Formula, Symmetry, Theory, Bulk modulus [GPa]
Au3HfTe4, P-43m, r2SCAN+rVV10, 33